Computed values

compound & space group & system & method & remark & result & measured \\
\hline
LaNiSiN & #129 & - & SevenNet-0 (machine-learned potential) & - & bulk modulus 136 GPa & - \\
Mg3ZnSeSTe2 & #6 & (2+2) SL & HSE & - & calculated band gap 2.31 eV & - \\
L12 MnNi3 & - & - & PBEsol+DMFT & - & largest lasting moment of a d shell in the paramagnet 3.339 μB; largest instantaneous moment of a d shell 3.542 μB & - \\
TiWCoCu & Pm & - & r²SCAN & - & calculated band gap 0.00 eV & - \\
Ba3SrCa4Si4 & #6 & - & r²SCAN & - & volume 32.4 Å³ per atom & - \\
Mg2SiAl2 & P2/m & - & WC & doubtful: it includes the strain energy of another functional's geometry & energy of formation 0.05 eV per atom & - \\
cubic perovskite yttrium monoaluminate & - & - & evGW0@r2SCAN & - & onset of strong absorption (10 per μm) 6.732 eV; reflectance at 589 nm 10.47 %; refractive index at 589 nm 1.957; extinction coefficient at 589 nm 0.000; refractive index at 193 nm 2.499; extinction coefficient at 193 nm 0.015 & YAlO3 (Pnma): refractive index 1.97 (mean index) \\
CdHfPd2 & #225 & - & GGA-PBEsol & - & energy of formation -0.61 eV per atom & - \\